Formula & Space group & System & Functional & Result \\
\hline
beta-MoGe2 & I4/mmm & -2.4% biaxial strain in the (100) plane & WC & near-Fermi-level density of states (DOS, window half-width ≈ 0.2 eV) 0.216 states/eV per atom; mean Fermi velocity ⟨v$_{F}$⟩ 3.973 10⁵ m/s; E$_{strained}$ − E$_{unstrained}$ 20.81 meV atom⁻¹; mean in-plane stress σ$_{∥}$ (positive = tensile) -9.855 GPa \\
MgIn$_{3}$ intermetallic & Pm-3m, #221 & - & r2SCAN meta-GGA & near-Fermi-level density of states (DOS, window half-width ≈ 0.2 eV) 0.356 states/eV per atom \\
AgAu$_{2}$Y$_{3}$Cd$_{2}$Mg & Amm2, #38 & Amm2 order with 67% unlike pairs & HSE06 hybrid DFT & calculated energy gap 0.00 eV \\
La2Ni4ZnGa3 & P-4m2 & +2.4% uniaxial strain along [110], other dimensions held & MACE-MPA-0 (machine-learned potential) & E$_{strained}$ − E$_{unstrained}$ 2.666 meV atom⁻¹; longitudinal stress in uniaxial tension (+) or compression (−) 1.971 GPa \\